Simulation summary

Calculations on the reaction C2H5* + H* → C2H6(g) (recombinative desorption) at an adatom and the nearest rest atom (N-C2H5 and Al-H) on otherwise hydrogen-terminated AlN(0001) 2×2 surface with nitrogen adatoms (1.00 nm² surface cell) with r2SCAN+rVV10 yield a Bader charge of the reacting Al atom at the transition state of 2.45 e, a Bader charge of the reacting N atom at the transition state of -1.83 e, a Bader charge of the reacting H atom at the transition state of -0.69 e and a Bader charge of the reacting C atom at the transition state of -0.05 e. Calculations on the reaction O-H* + AlH3(NEtMe2) → O-AlH2(NEtMe2)* + H2 (first ligand exchange) on α-cristobalite SiO2(101) surface with 4.9 single silanol groups/nm² (1.63 nm² supercell) with r2SCAN+rVV10 (remark: charges from the smooth valence density) yield a Bader charge of the reacting Al atom at the transition state of 2.26 e.